{"compound": "zircon (ZrSiO₄)", "system": "Cr dopant on a Si site, 1 out of 8", "method": "BLYP", "total magnetization of the cell [Bohr magnetons]": 2, "highest spin moment of any atom [Bohr magnetons]": 1.636}
{"compound": "CaTiGeO₅", "space_group": "C2/c, No. 15", "system": "P dopant on an O site (next to 1 Ge), 1 out of 20", "method": "r2SCAN+rVV10", "total magnetization of the cell [Bohr magnetons]": 1, "highest spin moment of any atom [Bohr magnetons]": 0.380}